First-principles data

crystal  symmetry  system  method  remark  formation enthalpy [eV]
BiScO3  Pnma  neutral Bi vacancy, site 8d at 0.13 0.0 0.32, Bi-rich  DFT-r2SCAN  -  5.99
WMo3  Fm-3m  neutral W vacancy, W-rich  DFT-r2SCAN  -  3.20
BiInS  C2/m  neutral S vacancy (VS), S-rich  r2SCAN+rVV10  -  2.57
Hf3ZrO8  P1  neutral O vacancy (VO), site 1a at 0.81 0.25 0.7, O-rich  DFT-r2SCAN  -  6.46
YZn3P3  P63/mmc  neutral Zn vacancy (VZn), site 4f at 1/3 2/3 0.63, Zn-rich  DFT-r2SCAN  -  1.17
rhombohedral BiFeO3  -  neutral Bi vacancy (VBi), Bi-rich  r2SCAN+U  -  6.17
LaPdSb2  P4/nmm  neutral Pd vacancy (VPd), Pd-rich  r2SCAN+rVV10  -  0.93
FeCo6Al5  Cmmm  neutral Al vacancy, site 4i at 0 0.33 0, Al-rich  DFT-r2SCAN  ends as Co on Al's site beside a vacancy of Co  2.68
La3Co  Pnma  neutral La vacancy, site 8d at 0.15 0.07 0.67, La-rich  DFT-r2SCAN  -  1.66
NdCu2Ge2  I4/mmm  neutral Cu vacancy, Cu-rich  DFT-r2SCAN  -  0.81
Sc2ZrN3  P-3m1  neutral Zr vacancy (VZr), Zr-rich  DFT-r2SCAN  -  4.03
Ba2YMoO6  P-1  neutral Ba vacancy (VBa), Ba-rich  r2SCAN+U  -  4.92